DFT results

mBJ predicts that ilmenite NaBiO3 (on the r2SCAN structure) has a calculated least direct gap of 2.80 eV.